DFT results

formula; symmetry; system; functional; remark; result
rhombohedral AlCdSbTe; R3m, no. 160; Al-site vacancy, in the growth limit that most favours this defect; r2SCAN+rVV10 with HSE06 band edges; further charges may be stable; "formation energy (charge +1, Fermi level at VBM) 2.13 eV; formation energy (charge 0, Fermi level at VBM) 2.96 eV; formation energy (charge -1, Fermi level at VBM) 3.42 eV; formation energy (charge -2, Fermi level at VBM) 3.97 eV; formation energy (charge -3, Fermi level at VBM) 5.13 eV"
CuTeSe; Pnma; -; r2SCAN+rVV10; -; "bulk layer spacing d 6.96 Å; min. interlayer contact length 3.32 Å"
rhombohedral CdK2O6Se2; R-3m, no. 166; O-site N; r2SCAN with HSE06 band edges; -; emission linewidth at room temperature for electron capture by the 0 charge state 0.61 eV
rhombohedral Hf2MgRh4Zn(10-11); R-3m, no. 166; top layer Rh, then Hf, Rh and Zn; r2SCAN; -; work function φ 3.81 eV